DFT results

* Mg2NiAg (space group Fm-3m), neutral Ag vacancy, 32-atom cell, from the pure elements: PET-OMat-S (machine-learned potential) energy of formation 0.69 eV
* Br6K2LaRb (space group R3), neutral V_La, 40-atom cell, from the pure elements: BLYP (remark: doubtful: it includes the strain energy of another functional's geometry) energy of formation 10.73 eV
* CoFeRh4 (space group Pmmm), neutral Fe_Rh (next to 4 Fe and 8 Rh), 48-atom cell, from the pure elements: SevenNet-l3i5 (machine-learned potential) energy of formation -0.49 eV
* In2TeS4 (space group I4/m), neutral Te vacancy, 28-atom cell, from the pure elements: SCAN (remark: doubtful: it includes the strain energy of another functional's geometry) energy of formation 2.29 eV